Simulation summary

gas-phase ion-pair formation e⁻ + GeMe2Cl → GeMeCl⁺ + CH3⁻ + e⁻ | ωB97M-V//ωB97X-D3(BJ) (remark: not checked against measurements) | thermodynamic energy threshold E_thr at 0 K: 10.39 eV
gas-phase dissociative electron attachment e⁻ + GeCp2 → GeCp⁻ (rearranged) + Cp | r²SCAN-D4//ωB97X-D3(BJ) (remark: not checked against measurements) | thermodynamic energy threshold E_thr at 0 K: 1.88 eV
solid Os(C7H8)(C6H8) (C7H8 has SMILES Cc1ccccc1, C6H8 has SMILES C1=CCCC=C1), molecular solid, space group: P-1, formula units per primitive cell: 2, packing: hypothetical, from the Ru analog | rev-vdW-DF2 (remark: this method missed its lab check on differences between like compounds; probably too high, as the crystal has no thermal expansion or disorder) | sublimation entropy ΔS_sub at 298 K and 1 bar: 218 J/(mol K)
O interstitial in amorphous In-Ga-Zn-O (In:Ga:Zn = 1:4:1), charge 0, as a peroxide ion, with O bonded to Ga at 1.84 Å, Zn at 2.04 Å, and O bonded to In at 2.22 Å, Ga at 2.28 Å | r2SCAN (remark: a learned potential made the glass) | d(O–O): 1.497 Å | ω_max of the defect (harmonic, host fixed): 814 cm^-1 | mean q_Bader of that O: -0.72 e
nitrided SiO2/Si(110), Si dangling bond (backed by three Si, a centre of the Pb family) near the interface, 0.8 Å deep in the Si from interface 1, EF = Ev(Si), H2-molecule reservoir | r2SCAN (remark: one site in one model; not checked against measurements) | E_form(q = +1) with respect to the H-passivated site: 1.20 eV | E_form(q = 0) with respect to the H-passivated site: 1.09 eV | E_form(q = -1) with respect to the H-passivated site: 1.79 eV
bare W(100) slab, one impact of a neutral 15 eV He atom, incidence ⊥ surface, two top-layer W atoms 1.45 and 1.70 Å off the incident axis, slab T = 0 K, depth from the top host atom (+ below, − above) | r²SCAN molecular dynamics (remark: one trajectory, not a mean) | kinetic energy carried by the projectile 17 fs into the trajectory: 1.25 eV | kinetic energy carried by the projectile 18.9 fs into the trajectory: 3.94 eV | kinetic energy carried by the projectile 27.5 fs into the trajectory: 8.78 eV | kinetic energy carried by the projectile 33.5 fs into the trajectory: 10.96 eV | kinetic energy carried by the projectile 41.7 fs into the trajectory: 12.20 eV | kinetic energy carried by the projectile 47 fs into the trajectory: 12.26 eV
hydrogen transfer from adsorbed Ta(CH3O)2(NH) to the N-terminated ε-TaN(10-11) surface to form adsorbed Ta(CH3O)2N | rev-vdW-DF2 (remark: this method missed its lab check) | barrier height from the adsorbed reactant to the transition state: 0.97 eV
glassy InGaZnO4, Zn atom (bonded to 4 O; 3.47 Å from the defect) at an O vacancy (charge +2; the missing O was bonded to 1 In, 1 Ga and 2 Zn; nearest metals Zn at 1.9 Å, Ga at 2.1 Å, Zn at 2.5 Å, In at 3.0 Å and Ga at 3.1 Å) | HSE06 on r²SCAN geometries (remark: such values missed their lab check; a learned potential made the glass) | ⁶⁷Zn quadrupole coupling constant (C_Q): -31.8 MHz
amorphous indium zinc oxide with an atomic In:Zn ratio of 1:5, In atom (with a share of the trapped electrons; neighbours O at 2.19, 2.20, 2.23 and 2.28 Å; nearest metal Zn at 2.91 Å; 1.93 Å from the defect) at an O vacancy (charge 0; the missing O was bonded to 3 In; nearest metals In at 1.8 Å, In at 1.9 Å, In at 2.3 Å, Zn at 3.1 Å and Zn at 3.2 Å) | r2SCAN (remark: not checked against measurements; a learned potential made the glass; with the core hole its sign may differ) | ΔEB(In 1s, initial state) with respect to the pristine-film In average: 0.65 eV | defect-induced initial-state shift in the In 1s binding energy of the same atom: 0.51 eV
Zn at the (11-22)[1-100] symmetric tilt grain boundary in hcp Ru, replacing Ru, 1.06 solute atoms per nm² | r2SCAN | minimum Zn–Ru separation: 2.63 Å | QTAIM (Bader) atomic charge of the Zn solute: 0.32 e | GB expansion along the plane normal, referenced to the clean GB: 0.00 Å
NH3 adsorbed on β-Si3N4(0001) with 6.0 NH2 and 6.0 NH per nm², coverage 0.67 per nm², intact | RPA@PBEsol//r²SCAN+rVV10 (remark: not checked against measurements) | binding energy to the surface (negative if bound): -0.16 eV
amorphous In-Ga-Zn oxide (In:Ga:Zn = 4:2:3), Ga atom (bonded to 4 O; 2.46 Å from the defect) at an O vacancy (charge +2; the missing O was bonded to 1 In, 1 Ga and 1 Zn; nearest metals Zn at 2.0 Å, Ga at 2.5 Å, In at 2.5 Å, Zn at 3.2 Å and Ga at 3.6 Å) | HSE06 on r²SCAN geometries (remark: such values missed their lab check; a learned potential made the glass) | nuclear quadrupole coupling constant C_Q of ⁷¹Ga: 19.6 MHz
monoclinic HfO2 (space group P21/c, monoclinic), substitutional N impurity at the O site complexed with a substitutional Si impurity at the Hf site, charge +3, at a 3-fold site of O, C1 symmetry, local vibrational mode: the only one | HSE06 at r²SCAN's lattice (remark: its lab check passed, but had no case like this) | harmonic vibrational frequency: 1069 cm^-1
N on O's site in amorphous Ga-Zn oxide (Ga:Zn = 5:1), at an O site originally bonded to Ga at 1.86 Å, Ga at 1.89 Å, Ga at 1.98 Å | r2SCAN (remark: a learned potential made the glass; not checked against measurements, and a related check on crystals missed; the RPA puts such levels lower in energy; one site in one model; may include the glass's own relaxation) | (+/-) defect level below the bottom of the conduction band: 1.54 eV
AlMe2Cl adsorbed on bare Au(111), coverage 0.86 per nm², intact | rev-vdW-DF2 (remark: the same calculation in r2SCAN+rVV10 missed its lab check; the real surface's reconstruction is left out) | adsorption energy with respect to 1/2 (AlMe2Cl)2(g): -0.20 eV
amorphous Al2O3 with 7.2×10¹⁴ F atoms/cm², reaction Al(C2H5)* + F* + C2H6(g) → Al(C2H5)2* + HF(g) at a top Al atom (originally bonded to 2 O and 2 F), 1.11 nm² surface cell | HSE06-D3(BJ)//r²SCAN+rVV10 (remark: not checked against measurements; a state may be metastable; one patch of a glass that a learned potential made; the surface is metastable, as it has a lower form) | ΔE_uptake of the ligand: 2.28 eV
CaF2 (space group Fm-3m, cubic), decohesion between adjacent (110) planes, CaF2 prototype, layer spacing at the cut 1.92 Å, each side ending in a mixed Ca/F plane | r2SCAN | rigid decohesion energy at an opening of 1.05 Å: 1.034 J/m² | rigid decohesion energy at an opening of 1.4 Å: 1.286 J/m² | rigid decohesion energy at an opening of 1.9 Å: 1.507 J/m² | rigid decohesion energy at an opening of 2.6 Å: 1.647 J/m² | rigid decohesion energy at an opening of 3.6 Å: 1.710 J/m² | decohesion energy for complete rigid separation: 1.738 J/m²
amorphous In-Ga-Zn oxide (In:Ga:Zn = 1:3:2), In atom (neighbours O at 2.05, 2.07, 2.14, 2.15 and 2.40 Å; nearest metal In at 3.35 Å; 4.3 Å from the defect) at an O vacancy (charge +1; the missing O was bonded to 2 Ga and 1 Zn; nearest metals Ga at 1.7 Å, Ga at 1.8 Å, Zn at 2.0 Å, Ga at 2.7 Å and Zn at 3.4 Å) | HSE06 on r²SCAN geometries (remark: not checked against measurements; a learned potential made the glass; this method's Ga and In couplings were 30 to 70% too small in two measured radicals; the isotropic part lacks core polarization; this form is never the stable one in HSE06) | isotropic hyperfine constant A_iso of ¹¹⁵In: 43.1 MHz | principal ¹¹⁵In hyperfine coupling constant of least magnitude: 41.8 MHz | intermediate-magnitude principal value of the ¹¹⁵In hyperfine tensor: 42.1 MHz | ¹¹⁵In hyperfine coupling tensor principal component (largest in magnitude): 45.4 MHz
the reaction Ir(acac)(CO)* → Ir(CO)* + acac* on Si-terminated IrSi(011) (axes b < a < c), acac: acetylacetonate | RPBE//rev-vdW-DF2 (remark: the barrier may be far too high, as the path may not begin at the reactant's lowest pose) | barrier height from the adsorbed reactant to the transition state: 1.13 eV
an isolated pair of neutral S and Cl atoms, lowest electronic state found, relative to the separate atoms | scalar-relativistic ωB97M-V (remark: not checked against measurements) | E_int at R = 0.45 Å: 905.3 eV | E_int at R = 0.5 Å: 674.5 eV | E_int at R = 0.6 Å: 403.4 eV | E_int at R = 0.7 Å: 260.9 eV | E_int at R = 0.8 Å: 175.9 eV | E_int at R = 0.9 Å: 117.4 eV
isolated neutral Mn–Pb diatomic system, lowest state found, impact parameter b = 0, vs. Ecm | scalar-relativistic LDA (remark: not checked against measurements; lacks spin-orbit coupling, which matters here) | r_min at 1 eV: 1.923 Å | r_min at 3 eV: 1.835 Å | r_min at 10 eV: 1.653 Å | r_min at 30 eV: 1.428 Å | r_min at 100 eV: 1.148 Å
Si(100) 2×1 with both atoms of every dimer bearing one Cl, etch step (*Si)SiCl3 + Cl2(g) → *SiCl + SiCl4(g) (Cl2 breaking the last Si-Si back bond; once the site has reacted with 2 Cl2), 1.18 nm² surface cell | rev-vdW-DF2//r²SCAN+rVV10 (remark: not checked against measurements; includes the strain of a crowded layer) | reaction energy from the separated reactants to the separated products: -4.13 eV
gas-phase ligand exchange Rh(hfac)(CO)2 + AlH3 → RhH(CO)2 + AlH2(hfac), hfac: hexafluoroacetylacetonate | ωB97X-D3(BJ) | entropy of the singlet transition state for step 2 of 2 relative to the separated reactants at 298 K and 1 bar: -152.9 J/(mol K) | ΔE_ZPE (separated reactants → transition state of singlet step 2 of 2): 10.9 kJ mol⁻¹
polar o-phase of ZrO2 (Pca2_1) with Si substituting 3.12% of the cations and 1.56% of the O sites left vacant without charge compensation, stress-free, single Zr31SiO63 special quasirandom structure, collective polarization reversal through the Pbcm intermediate with oxygen crossing the cation planes | r2SCAN (remark: not checked against measurements) | polarization switching barrier: 152.1 meV per formula unit | energy offset of the reversed-polarization state from the starting state, without dopant migration: 15.4 meV per formula unit | half of the polarisation reversal 2P_s along the c-axis: 72.0 μC/cm2
w-AlN with 6.25% O on the anion sublattice and 2.08% compensating vacancies on the cation sublattice, (0001) film at -1% biaxial strain, Al47N45O3 cell, single domain | PBEsol (remark: not checked against measurements) | e33: 1.37 C/m2 | e31: -0.73 C/m2 | e15: -0.41 C/m2 | substrate-clamped piezoelectric coefficient (e31,f): -1.13 C/m2
the gas-phase reaction [AlCl2(NMe2)]2 → 2 AlCl2(NMe2) | a collision-limit estimate on ωB97M-V//PBE0-D3(BJ) (remark: not checked against measurements) | upper bound on log10(k∞/s⁻¹) at 200 °C: -10.0 | upper bound on log10(k∞/s⁻¹) at 300 °C: -4.7 | upper bound on log10(k∞/s⁻¹) at 400 °C: -1.0
anatase TiO2 (space group I41/amd), interstitial Mn | r2SCAN (remark: a lower state may be missing) | Mn site-projected magnetic moment inside the PAW augmentation sphere, defect charge +5: 1.98 μ_B | Mn site-projected magnetic moment inside the PAW augmentation sphere, defect charge +4: 2.68 μ_B | Mn site-projected magnetic moment inside the PAW augmentation sphere, defect charge +3: 3.55 μ_B | Mn site-projected magnetic moment inside the PAW augmentation sphere, defect charge +2: 3.18 μ_B
surface reaction SiH3OCH(CH2N(CH3)2)(CH3)(ads) → SiH2OCH(CH2N(CH3)2)(CH3)(ads) + H(ads) on NiSi(111) (Ni/Si termination) | RPBE//rev-vdW-DF2 (remark: not checked against measurements) | reaction energy at infinite separation of the adsorbed species: -0.89 eV
polar orthorhombic (Pca21) HfO2 with In on 3.12% of the cation sites and Nb on 3.12% of the cation sites, stress-free, one quasi-random Hf30InNbO64 cell, single domain, axis 1 the long one and 3 along the polarization as counted from fluorite | r2SCAN (remark: not checked against measurements) | e33: -1.30 C/m2 | e31: -2.05 C/m2 | e32: -1.51 C/m2 | e15: -0.32 C/m2 | e24: 0.64 C/m2
amorphous SiO2 surface bearing 4.1 OH per square nanometer, etch step (*O)3Si(OH) + H2O(g) + NH3(g) → (*O)2Si(OH)2 + *OH + NH3(g) (H2O breaking the Si-O back bond, with NH3 as the proton's relay), at the Si atom initially coordinated to four O atoms at 1.59, 1.62, 1.64 and 1.65 Å, breaking the 1.62 Å bond, 1.45 nm² supercell | HSE06-D3(BJ)//r²SCAN+rVV10 with a ωB97M-V cluster correction (remark: not checked against measurements; one patch of a glass that a learned potential made; one site of one small amorphous model; the surface is metastable, as it has a lower form) | co-adsorption energy of the two reactant molecules (negative if bound): -1.50 eV | reaction energy from separated reactants to separated products: 0.22 eV | ΔE (separated reactants → adsorbed products): -0.54 eV
amorphous SiOCN network in which 11% of the atoms are hydrogen (simulation cell Si40O40N18C10H14), one Xe atom, lowest-energy solute site in one amorphous cell, centred 2.84 Å from the nearest atom of the solute-free host, minimum solute–host separation r(Xe–H) = 2.87 Å | r²SCAN+rVV10 (remark: not checked against measurements; the glass is a bond-switching model) | incorporation energy E_inc (free-gas reference, negative means bound): -0.36 eV | solution-energy zero-point correction ΔE_ZPE: 0.01 eV
gas-phase dissociative electron attachment e⁻ + TaCl5(NMe3) → TaCl4(NMe3) + Cl⁻ | ωB97M-V//ωB97X-D3(BJ) (remark: not checked against measurements) | thermodynamic energy threshold E_thr at 0 K: -0.22 eV